Computed values

With DFT-PBEsol, we obtain for Sc2TiN (Immm) a volume per atom of 16.5 Å3/atom.

With PET-OMAD-S (machine-learned potential), we obtain for Ge4STe3 (R-3m) (remark: without LO-TO splitting) an ω_max(Γ) of 202 cm^-1.